Simulation summary

Task: estimate the r2SCAN on r2SCAN+rVV10 geometries result for a freestanding (0001)-oriented film of wurtzite GaN (P63mc, 6 cation layers thick) (2×2 cell, with 4 × (F⁻ added on the positive face and H⁺ added on the negative face) per 35 Å² cell) (remark: not checked against measurements; the relaxation didn't fully converge; unsure, as the film's gap is nearly or fully closed in r2SCAN+rVV10; includes the effect of the field from its faces' net charge).
Answer: slab energy in excess of the bulk crystal and free HF at 0 K, divided by the total area of both surfaces 0.197 J/m^2, ΔE vs. bulk WZ (P63mc) + free HF at 0 K 36.0 meV per cation and energy of reaction of the pristine film with HF, per charge pair formed on its faces (negative if exothermic) -3.398 eV

Task: estimate the PBEsol on r2SCAN+rVV10 geometries result for a free-standing (001) film of 6 cation layers cut from tetragonal (P42/nmc) ZrO2 (indexed on a 3.6 × 3.6 × 5.2 Å cell, with 1 × (O replaced by 2 F) on each face per 26 Å² cell) (remark: not checked against measurements; the film left that phase as it relaxed, and what it became depends on the search).
Answer: slab excess energy over the bulk crystal and isolated HF and H2O at 0 K, divided by the combined area of both faces -0.258 J/m^2 and E_rel w.r.t. bulk monoclinic P21/c, HF(g) and H2O(g) at 0 K 9.3 meV per cation